First-principles data

Within PBE-D3(BJ), CAN-SiGeO4 (342 K, 6 bar) is found to have an E_rel (referenced to the quartz form) of 16.9 kJ/mol per T.